First-principles data

With r²SCAN, we obtain for C₆Cr₂GeMnTe₂ (space group No. 156) an E_f of -0.10 eV atom⁻¹. Calculations on TiAl2 (space group C2/m) with GGA-PBEsol yield an E_f of -0.41 eV atom⁻¹. With r²SCAN, we obtain for intermetallic La₃Ru₂Sn₃ (space group No. 12) an E_f of -0.68 eV atom⁻¹. Calculations on Li3NiFeSc3O8 (space group C2) with r2SCAN+U yield an E_f of -2.81 eV atom⁻¹.